Q: What does DFT-r2SCAN give for MnVN₂ (manganese vanadium nitride) in R3̄m?
A: The net moment is 1.11 μB per atom.

Q: What does DFT-PBEsol give for VFeSb in F-43m?
A: The energy of formation is -0.16 eV per atom.

Task: estimate the DFT (LDA) result for IrPt in R-3m.
Answer: volume 14.3 Å³ per atom

Q: What does PET-OMat-S (machine-learned potential) give for intermetallic AuIn in P4/mmm (optimized from a Cmmm geometry)?
A: The shear modulus (Hill average) is 3.99 GPa, the Young's modulus (Hill average) is 11.72 GPa, the elastic constant C11 is 71.32 GPa, the elastic constant C12 is 56.01 GPa, the elastic constant C13 is 56.62 GPa and the elastic constant C33 is 112.8 GPa.